Calculations on HfIrGe (space group #189) with DFT-r2SCAN yield a Fermi-level density of states g(EF) in the presence of SOC of 0.48 per eV per atom. Calculations on Ca₆GaSn₂ (space group #189) with DFT-r2SCAN yield a Fermi-level density of states g(EF) in the presence of SOC of 0.30 per eV per atom. With DFT-r2SCAN, we obtain for Y₂In₃Sn₃ (space group #47) a Fermi-level density of states g(EF) in the presence of SOC of 0.43 per eV per atom. Calculations on Pd₄Pt₅Zn₄ (space group #87) with DFT-r2SCAN yield a Fermi-level density of states g(EF) in the presence of SOC of 0.49 per eV per atom. Calculations on Y₅Ag₄Au (space group #123) with DFT-r2SCAN yield a Fermi-level density of states g(EF) in the presence of SOC of 0.55 per eV per atom. Calculations on Ca₂C₂At (space group #15) with DFT-r2SCAN yield a Fermi-level density of states g(EF) in the presence of SOC of 0.55 per eV per atom. With r²SCAN+rVV10, we obtain for BaBi₂Sb (space group #123) a Fermi-level density of states g(EF) in the presence of SOC of 0.56 per eV per atom. Calculations on Ba₂ScAg₃Sb₄ (space group #115) with r²SCAN+rVV10 yield a Fermi-level density of states g(EF) in the presence of SOC of 0.44 per eV per atom. With r²SCAN+rVV10, we obtain for Cs₃CeTh₂Se₆ (space group #12) a Fermi-level density of states g(EF) in the presence of SOC of 0.69 per eV per atom. Calculations on BaGa₂Sn₄ (space group #65) with DFT-r2SCAN yield a Fermi-level density of states g(EF) in the presence of SOC of 0.44 per eV per atom. With DFT-r2SCAN, we obtain for CaPtInSn (space group #36) a Fermi-level density of states g(EF) in the presence of SOC of 0.30 per eV per atom. Calculations on Ba₈BiP₄ (space group #12) with r²SCAN+rVV10 yield a Fermi-level density of states g(EF) in the presence of SOC of 0.18 per eV per atom. Calculations on Y₄PdTe (space group #62) with DFT-r2SCAN yield a Fermi-level density of states g(EF) in the presence of SOC of 0.60 per eV per atom. With DFT-r2SCAN, we obtain for HfNi6Ga (space group P4/mmm) a Fermi-level density of states g(EF) in the presence of SOC of 0.55 per eV per atom. Calculations on Hf₃MnAl₃Si₂ (space group #189) with DFT-r2SCAN yield a Fermi-level density of states g(EF) in the presence of SOC of 0.48 per eV per atom and a cohesive energy Ec including the spin-orbit interaction of 5.13 eV per atom. Calculations on HfPd₂Zn (space group #225) with DFT-r2SCAN yield a Fermi-level density of states g(EF) in the presence of SOC of 0.49 per eV per atom. With DFT-r2SCAN, we obtain for Ti₂CuAu (space group #123) a Fermi-level density of states g(EF) in the presence of SOC of 0.72 per eV per atom. Calculations on Zr₂Co₂Pt (space group #127) with DFT-r2SCAN yield a Fermi-level density of states g(EF) in the presence of SOC of 0.64 per eV per atom and a cohesive energy Ec including the spin-orbit interaction of 5.64 eV per atom. With DFT-r2SCAN, we obtain for Ce₂Re₂Si₂C (space group #12) a Fermi-level density of states g(EF) in the presence of SOC of 0.81 per eV per atom. With DFT-r2SCAN, we obtain for Hf3Rh2CuAl3 (space group P-62m) a Fermi-level density of states g(EF) in the presence of SOC of 0.26 per eV per atom and a cohesive energy Ec including the spin-orbit interaction of 5.57 eV per atom. With DFT-r2SCAN, we obtain for Ca2Ir3AuGe4 (space group P-4m2) a Fermi-level density of states g(EF) in the presence of SOC of 0.53 per eV per atom. Calculations on U2Nb3Ge4 (space group Pnma) with DFT-r2SCAN yield a Fermi-level density of states g(EF) in the presence of SOC of 0.67 per eV per atom. With DFT-r2SCAN, we obtain for PtAg2Au (space group C2/m) a Fermi-level density of states g(EF) in the presence of SOC of 0.38 per eV per atom. Calculations on Ag₃SnCl₈ (space group #21) with r²SCAN+rVV10 yield a Fermi-level density of states g(EF) in the presence of SOC of 0.42 per eV per atom.